Simulation summary

ωB97M-V/SMD//B3LYP-D4 gives the fourth transition state in the aqueous cleavage of the Si-O bond of Si(OH)2F-OH by acid hydrolysis with H3O⁺ (3 further explicit waters, etchant at 1 mol/L, associative path; at this point: Si-O breaks) a Si-O Wiberg bond order (bond to the leaving group) of 0.19, an intrinsic atomic orbital charge on the central Si of 1.98 e and an intrinsic atomic orbital charge on the leaving O of -0.74 e.
ωB97M-V/SMD//B3LYP-D4 predicts that the first transition state in the aqueous cleavage of the Si-O bond of Si(OSiH3)(CH3)2-OSiH3 (a cluster model of a low-k organosilicate) by HF2⁻ with NH4⁺ (3 further explicit waters, etchant at 1 mol/L, its parts already together, associative path; at this point: Si-F forms and H transfer) has a Si-O Wiberg bond order (bond to the leaving group) of 0.67, an intrinsic atomic orbital charge on the central Si of 1.69 e, an intrinsic atomic orbital charge on the leaving O of -0.99 e and a Si-F Wiberg bond order (forming bond) of 0.20.
ωB97M-V/SMD//B3LYP-D4 gives the third transition state in the aqueous cleavage of the Si-O bond of SiF3-OSn(OH)3 (a cluster model of a silicate of Sn) by acid hydrolysis with H3O⁺ (3 further explicit waters, etchant at 1 mol/L, associative path; at this point: Si-O breaks) a Si-O Wiberg bond order (bond to the leaving group) of 0.15, an intrinsic atomic orbital charge on the central Si of 2.08 e and an intrinsic atomic orbital charge on the leaving O of -0.88 e.
ωB97M-V/SMD//B3LYP-D4 gives the fifth transition state in the aqueous cleavage of the Si-O bond of SiF3-OSiH3 (a cluster model of SiO2) by OH⁻ (4 further explicit waters, etchant at 1 mol/L, associative path; at this point: Si-O breaks) a Si-O Wiberg bond order (bond to the leaving group) of 0.18, an intrinsic atomic orbital charge on the central Si of 1.96 e and an intrinsic atomic orbital charge on the leaving O of -0.87 e.
ωB97M-V/SMD//B3LYP-D4 predicts that the first transition state in the aqueous cleavage of the Si-O bond of Si(CH3)2(OH)-OSi(OH)3 (a cluster model of a low-k organosilicate) by F⁻ with NH4⁺ (3 further explicit waters, etchant at 1 mol/L, its parts already together, associative path; at this point: Si-F forms) has a Si-O Wiberg bond order (bond to the leaving group) of 0.71, an intrinsic atomic orbital charge on the central Si of 1.70 e, an intrinsic atomic orbital charge on the leaving O of -1.01 e and a Si-F Wiberg bond order (forming bond) of 0.19.
ωB97M-V/SMD//B3LYP-D4 gives the first intermediate in the aqueous cleavage of the Si-O bond of SiF3-OAl(OH)2(H2O) (a cluster model of a silicate of Al) by HF2⁻ (3 further explicit waters, etchant at 1 mol/L, associative path; at this point: adduct) a Si-O Wiberg bond order (bond to the leaving group) of 0.77, an intrinsic atomic orbital charge on the central Si of 2.04 e and an intrinsic atomic orbital charge on the leaving O of -1.08 e.
ωB97M-V/SMD//B3LYP-D4 predicts that the first transition state in the aqueous cleavage of the Si-O bond of SiF3-OZr(OH)3 (a cluster model of a silicate of Zr) by HF with H3O⁺ (3 further explicit waters, etchant at 1 mol/L, its parts already together, associative path; at this point: Si-F forms and H transfer) has a Si-O Wiberg bond order (bond to the leaving group) of 0.83, an intrinsic atomic orbital charge on the central Si of 2.07 e, an intrinsic atomic orbital charge on the leaving O of -0.93 e and a Si-F Wiberg bond order (forming bond) of 0.17.
ωB97M-V/SMD//B3LYP-D4 gives intermediate 2 for water attack cleaving the Si–O bond of Si(OH)2F–OSiH3, a cluster model of SiO2, in aqueous solution (4 further explicit waters, in pure water, associative path; at this point: adduct) a Si-O Wiberg bond order (bond to the leaving group) of 0.51, an intrinsic atomic orbital charge on the central Si of 1.91 e and an intrinsic atomic orbital charge on the leaving O of -0.99 e.
ωB97M-V/SMD//B3LYP-D4 gives the second saddle point on the aqueous OH⁻/N(CH3)4⁺ cleavage path of the Si-O bond of Si(OH)F2-OSi(OH)3 (cluster model of SiO2), OH⁻ attacking (3 further explicit waters, etchant at 1 mol/L, its parts already together, associative path; at this point: 2 H transfers) a Si-O Wiberg bond order (bond to the leaving group) of 0.67, an intrinsic atomic orbital charge on the central Si of 1.96 e and an intrinsic atomic orbital charge on the leaving O of -1.03 e.
ωB97M-V/SMD//B3LYP-D4 gives the fourth intermediate in the aqueous cleavage of the Si-O bond of Si(OH)F2-OSi(OH)3 (a cluster model of SiO2) by H2F3⁻ (3 further explicit waters, etchant at 1 mol/L, associative path; at this point: adduct) a Si-O Wiberg bond order (bond to the leaving group) of 0.39, an intrinsic atomic orbital charge on the central Si of 1.99 e and an intrinsic atomic orbital charge on the leaving O of -0.87 e.
ωB97M-V/SMD//B3LYP-D4 gives the third transition state in the aqueous cleavage of the Si-O bond of Si(C(CH3)3)(OH)2-OSiH3 (a cluster model of a low-k film or a silane's monolayer) by HF with H3O⁺ (3 further explicit waters, etchant at 1 mol/L, its parts already together, associative path; at this point: H transfer) a Si-O Wiberg bond order (bond to the leaving group) of 0.34, an intrinsic atomic orbital charge on the central Si of 1.80 e and an intrinsic atomic orbital charge on the leaving O of -0.83 e.
ωB97M-V/SMD//B3LYP-D4 predicts that the second intermediate in the aqueous cleavage of the Si-O bond of Si(NH2)2(OH)-OSiH3 (a cluster model of silicon oxynitride) by HF with H3PO4 (3 further explicit waters, etchant at 1 mol/L, its parts already together, associative path; at this point: adduct) has a Si-O Wiberg bond order (bond to the leaving group) of 0.69, an intrinsic atomic orbital charge on the central Si of 1.91 e, an intrinsic atomic orbital charge on the leaving O of -1.02 e and a Si-F Wiberg bond order (new bond) of 0.58.